Within GFN1-xTB (tight binding), 21R-SiC (under +6.75% shear between [1-100] and [11-20]) is found to have a conduction-band effective mass of 0.56 m0. When unstrained SiC (phase not stated) is measured, the electron mass is 0.6 m_e (mean value).
Within DFT (PBEsol), Cs2ZnSi in Cmcm (-3% biaxial strain in the (001) plane) is found to have a conduction-band effective mass of 0.56 m0.
Within HSE06 hybrid DFT, BaZrN2 in P4/nmm, no. 129 ([001] axis strained uniaxially by -1.5%) (remark: doubtful) is found to have a conduction-band effective mass of 0.32 m0.
NaTlIn2ICl3 in Pm, no. 6 was studied in DFT (PBEsol), where its conduction-band effective mass equals 0.50 m0.
Within AK13, Ga4Se3S in P63mc (at 4.5 GPa) is found to have a conduction-band effective mass of 0.49 m0.
Within rev-vdW-DF2, TeAsI in P3m1, no. 156 (remark: doubtful: two programs disagree under rev-vdW-DF2) is found to have a conduction-band effective mass of 0.57 m0.
Be3HgS4 in P-43m, no. 215 was studied in r2SCAN meta-GGA, where its conduction-band effective mass equals 0.22 m0.
Within r2SCAN-L, CO2 in Pbcn is found to have a conduction-band effective mass of 0.74 m0.